Computed values

At the DFT (r2SCAN) level, K2SeS4 (space group C2/c) shows an E_form of -0.69 eV per atom.

According to DFT (r2SCAN), HfSn3O8 (space group Cmmm) has a volume of 12.2 A^3/atom.

According to DFT (r2SCAN), FeN4 (space group P-1) has an intraband plasma energy at the r2SCAN level of 1.77 eV, a ρ(300 K) for 8 nm × 8 nm wire from r2SCAN of 97.0 μΩ-cm, a phonon-limited resistivity at 77 K from the Ziman formula (r2SCAN) of 1.62 μΩ-cm, a Drude momentum relaxation time at T = 300 K calculated with r²SCAN of 32.2 fs, a phonon-limited (1/ρ)(dρ/dT) at T = 300 K of 0.549 % per K and a ratio of the largest to the smallest principal resistivity calculated with r2SCAN of 4.57.

According to DFT (r2SCAN), a (310)-oriented surface of Cu4In2Sn (space group Cmcm) has a γ_surf of 0.91 J/m2.

According to phonons alone in r²SCAN, at 300 K, Sc4ON3 (space group Pm-3m) has an electron mean free path λ at 300 K (r2SCAN) of 15.5 nm.

According to r²SCAN+rVV10, GeSi2S6 (space group Fdd2) has a ρ_calc of 2.47 g/cm^3 and an energy of cohesion of 4.20 eV per atom.

According to hybrid DFT (HSE06), Li5Zn2Ni3In5O15 (space group Imm2) has a theoretical direct band gap of 3.37 eV.

According to AMSET without the carriers' screening of phonons (r²SCAN's bands fitted to HSE06's, with spin-orbit coupling), BiSbTe2Se2 (space group Cm) (temperature: 600, bands: hse06, carriers: electrons, doping: 19) has an n-type Seebeck coefficient S (10¹⁹ cm⁻³, 600 K, AMSET) of -332 μV K⁻¹, a maximum n-type power factor at 600 K (AMSET) of 14.5 μW/(cm K²), an AMSET power factor at 600 K and optimal electron doping along the most favourable axis of 20.5 μW/(cm K²), an AMSET n-type PF_best/PF_worst at 600 K and the optimal doping for the best axis of 3.3 and a maximum figure of merit zT under electron doping at 600 K using an assumed lattice thermal conductivity of 0.62.

According to Boltzmann equation in the hybrid HSE06, MgVO2 (space group R-3m) (temperature: 300) (remark: without scattering by spins) has a directionally averaged HSE06 κL at 300 K of 35.0 W m-1 K-1, a lattice contribution to the thermal conductivity at 300 K, minimized over direction (Boltzmann equation, HSE06 hybrid functional) of 28.67 W m-1 K-1 and a κL anisotropy (max/min) at 300 K from the HSE06 phonon BTE of 1.33.

At the r²SCAN, quasi-harmonic to first order level, Li6BeO4 (space group P63mc) shows an αV BT (300 K, r²SCAN) of 4.69 MPa/K, a r2SCAN a-axis CTE at 300 K of 15.8 ppm/°C, an αb (300 K, r2SCAN) of 15.8 ppm/°C and an axial thermal expansivity (1/c)(dc/dT) at 300 K from the r2SCAN meta-GGA of 20.3 ppm/°C.

At the DFT (r2SCAN) level, Cd2Zn3In2Ga3As5S5 (space group Pmm2) shows a magnetic moment of 0.00 Bohr magnetons per atom.

At the DFT (r2SCAN) level, Ir4Pt (space group R-3m) shows an E_form of 0.03 eV per atom.

At the r²SCAN+D4 level, the (0001) surface of TiSe2 (space group R-3m) shows a γ_surf of 0.09 J/m2.

According to an optimally tuned hybrid (PBE-based), BN (space group P63/mmc) has a theoretical energy difference ΔEg between the smallest direct and fundamental band gaps using the optimally tuned (OT) hybrid of 0.49 eV, a tuned percentage of short-range HF exchange of 31.5 % and a position variance ⟨r²⟩ − ⟨r⟩² of the tuning Wannier function of 1.31 Å².

According to DFT (r2SCAN), Li5Ge3 (space group P63/mcm) has a middle principal plasma frequency normalised by the highest of 0.59, a fraction of incident solar radiation absorbed by a flat surface of 37 %, a daylight transmittance at a film thickness of 10 nm of 25 %, a plasmonic quality factor −ε1/ε2 at 532 nm of 0.60, a 532 nm reflectivity of 61 % and a reflectivity difference ΔR between polarisations at λ = 532 nm of 26 points.

According to r²SCAN+rVV10, Ag2Sn2Te3 (space group P21/c) has a daylight transmittance at a film thickness of 10 nm of 21 %, a plasmonic quality factor −ε1/ε2 at 633 nm of 0.00, a 633 nm reflectivity of 52 %, a reflectivity difference ΔR between polarisations at λ = 633 nm of 10 points and a color coordinate difference a* − b* of 3.0.